Sn2AgNi3Sb (space group Cm) / DFT-PBEsol / bulk modulus: 116 GPa
AlGa2N2As (space group Imm2) / DFT-PBEsol / bulk modulus: 129 GPa
NiMnYGe2 (space group I-4m2) / DFT-PBEsol / bulk modulus: 108 GPa
Yb5Si3 (space group P63/mcm) / DFT-PBEsol / bulk modulus: 52 GPa
ZnHg4CdS6 (space group Cm) / PET-OMat-S (machine-learned potential) / bulk modulus: 52 GPa
In3Mg2Ca3 (space group Immm) / PET-OMat-S (machine-learned potential) / bulk modulus: 33 GPa
Cu4Hg2SnGeS8 (space group Amm2) / PET-OMat-S (machine-learned potential) / bulk modulus: 64 GPa
CoFe11B4 (space group Pm) / PET-OMat-S (machine-learned potential) / bulk modulus: 184 GPa